Computed values

PBEsol + Boltzmann transport with a constant mean free path gives LiAg2Ge (#225) (r2SCAN structure) (remark: the same calculation in r2SCAN missed its lab check) an effective carrier density derived from the magnitude of the averaged Hall coefficient at 295 K of 2.96 ×10²² cm⁻³ and a 295 K Hall mobility per nm of MFP of 1.75 cm² V⁻¹ s⁻¹.
PBEsol + Boltzmann transport with a constant mean free path gives CoAs2 (Pnnm) (r2SCAN structure, axes c < a < b) (remark: the same calculation in r2SCAN missed its lab check; so anisotropic that a polycrystal's value can lie far from the mean) an effective carrier density derived from the magnitude of the averaged Hall coefficient at 295 K of 82.8 ×10²² cm⁻³ and a 295 K Hall mobility per nm of MFP of 0.0336 cm² V⁻¹ s⁻¹.
HSE06 + Boltzmann transport with a constant mean free path predicts that Zr3O (#155) (r2SCAN structure) (remark: the same calculation in r2SCAN missed its lab check; so anisotropic that a polycrystal's value can lie far from the mean) has an effective carrier density derived from the magnitude of the averaged Hall coefficient at 295 K of 0.848 ×10²² cm⁻³ and a 295 K Hall mobility per nm of MFP of 1.58 cm² V⁻¹ s⁻¹.
HSE06 + Boltzmann transport with a constant mean free path gives LiPdGa2 (#225) (r2SCAN structure) (remark: the same calculation in r2SCAN missed its lab check) an effective carrier density derived from the magnitude of the averaged Hall coefficient at 295 K of 3.69 ×10²² cm⁻³ and a 295 K Hall mobility per nm of MFP of 1.46 cm² V⁻¹ s⁻¹.
HSE06 + Boltzmann transport with a constant mean free path gives Pb2Bi2Te5 (#164) (r2SCAN structure) (remark: the same calculation in r2SCAN missed its lab check; without dispersion, so weakly bound layers or chains may lie too far apart; its Fermi surface is small, so slight doping could change this greatly; it has a gap, or nearly one, in some functional, so may be no metal; this method found a gap on its coarse mesh, which may be false; so anisotropic that a polycrystal's value can lie far from the mean) an effective carrier density derived from the magnitude of the averaged Hall coefficient at 295 K of 0.0309 ×10²² cm⁻³ and a 295 K Hall mobility per nm of MFP of 4.19 cm² V⁻¹ s⁻¹.
r2SCAN with spin–orbit coupling + Boltzmann transport with a constant mean free path gives LuNi (Pnma) (r2SCAN structure, axes b < c < a) (remark: the same calculation in r2SCAN missed its lab check; so anisotropic that a polycrystal's value can lie far from the mean) an effective carrier density derived from the magnitude of the averaged Hall coefficient at 295 K of 27.5 ×10²² cm⁻³ and a 295 K Hall mobility per nm of MFP of 0.157 cm² V⁻¹ s⁻¹.
LAK + Boltzmann transport with a constant mean free path gives Pd5InAs (#123) (r2SCAN structure) (remark: the same calculation in r2SCAN missed its lab check) an effective carrier density derived from the magnitude of the averaged Hall coefficient at 295 K of 4.81 ×10²² cm⁻³ and a 295 K Hall mobility per nm of MFP of 0.416 cm² V⁻¹ s⁻¹.
HSE06 + Boltzmann transport with a constant mean free path gives D023 Al3Zr (#139) (r2SCAN structure) (remark: the same calculation in r2SCAN missed its lab check) an effective carrier density derived from the magnitude of the averaged Hall coefficient at 295 K of 7.02 ×10²² cm⁻³ and a 295 K Hall mobility per nm of MFP of 0.457 cm² V⁻¹ s⁻¹.
r2SCAN + Boltzmann transport with a constant mean free path predicts that Y5Ru2 (#15) (r2SCAN structure, axes b < c < a) (remark: this method missed its lab check; the bands' parts of the mean Hall coefficient nearly cancel, so unequal scattering could change even its sign) has an effective carrier density derived from the magnitude of the averaged Hall coefficient at 295 K of 0.904 ×10²² cm⁻³ and a 295 K Hall mobility per nm of MFP of 2.12 cm² V⁻¹ s⁻¹.
r2SCAN + Boltzmann transport with a constant mean free path predicts that SrNi12B6 (#166) (r2SCAN structure) (remark: this method missed its lab check; the bands' parts of the mean Hall coefficient nearly cancel, so unequal scattering could change even its sign) has an effective carrier density derived from the magnitude of the averaged Hall coefficient at 295 K of 6.04 ×10²² cm⁻³ and a 295 K Hall mobility per nm of MFP of 0.726 cm² V⁻¹ s⁻¹.
r2SCAN with spin–orbit coupling + Boltzmann transport with a constant mean free path gives Sr (#229) (r2SCAN structure) (remark: the same calculation in r2SCAN missed its lab check) an effective carrier density derived from the magnitude of the averaged Hall coefficient at 295 K of 7.97 ×10²² cm⁻³ and a 295 K Hall mobility per nm of MFP of 0.294 cm² V⁻¹ s⁻¹.
PBEsol + Boltzmann transport with a constant mean free path predicts that pašavaite (Pd3Pb2Te2) (r2SCAN structure, axes a < c < b) (remark: the same calculation in r2SCAN missed its lab check) has an effective carrier density derived from the magnitude of the averaged Hall coefficient at 295 K of 2.16 ×10²² cm⁻³ and a 295 K Hall mobility per nm of MFP of 0.877 cm² V⁻¹ s⁻¹.
LAK + Boltzmann transport with a constant mean free path gives LaZn2Al2 (#139) (r2SCAN structure) (remark: the same calculation in r2SCAN missed its lab check) an effective carrier density derived from the magnitude of the averaged Hall coefficient at 295 K of 1.10 ×10²² cm⁻³ and a 295 K Hall mobility per nm of MFP of 3.28 cm² V⁻¹ s⁻¹.
HSE06 + Boltzmann transport with a constant mean free path gives La2IrIn8 (P4/mmm) (r2SCAN structure) (remark: the same calculation in r2SCAN missed its lab check; so anisotropic that a polycrystal's value can lie far from the mean) an effective carrier density derived from the magnitude of the averaged Hall coefficient at 295 K of 1.40 ×10²² cm⁻³ and a 295 K Hall mobility per nm of MFP of 2.47 cm² V⁻¹ s⁻¹.
PBEsol + Boltzmann transport with a constant mean free path gives La4CoCd (F-43m) (r2SCAN structure) (remark: the same calculation in r2SCAN missed its lab check) an effective carrier density derived from the magnitude of the averaged Hall coefficient at 295 K of 0.554 ×10²² cm⁻³ and a 295 K Hall mobility per nm of MFP of 2.59 cm² V⁻¹ s⁻¹.
HSE06 + Boltzmann transport with a constant mean free path gives LaNi2Si (#166) (r2SCAN structure) (remark: the same calculation in r2SCAN missed its lab check; so anisotropic that a polycrystal's value can lie far from the mean) an effective carrier density derived from the magnitude of the averaged Hall coefficient at 295 K of 2.66 ×10²² cm⁻³ and a 295 K Hall mobility per nm of MFP of 1.99 cm² V⁻¹ s⁻¹.